{"formula": "4H-SiC", "case": "chlorine-phosphorus pair (Cl_C–P_C), 4H polytype, charge -1, spin 1/2, on the hexagonal site of C and the quasi-cubic site of C, about C1 symmetry, nucleus: Si with 3 C at 1.83 to 1.84 Å and 1 Cl at 2.38 Å, with the most spin", "xc": "DD-PBE0 on HSE06 geometries", "remark": "probably depends on the cell's size; the isotropic part lacks core polarization", "isotropic HFCC of ²⁹Si [MHz]": -57.4, "anisotropic part b of the silicon-29 hyperfine interaction (where A∥ = a + 2b) [MHz]": -35.2}
{"formula": "diamond cubic Si", "sg": "Fd-3m, no. 227", "case": "gold-chromium pair (Au_Si–Cr_i), charge 0, spin 3/2, about C3v symmetry, nucleus: Si with 4 Si at 2.32 to 2.42 Å and 1 Cr at 2.51 Å, 2.51 Å from the atom with the most spin, mean of 3 alike", "xc": "PBEsol on HSE06 geometries", "remark": "may be spin-contaminated; sensitive to the k-mesh; the isotropic part lacks core polarization", "isotropic HFCC of ²⁹Si [MHz]": 6.86, "anisotropic part b of the silicon-29 hyperfine interaction (where A∥ = a + 2b) [MHz]": 1.62}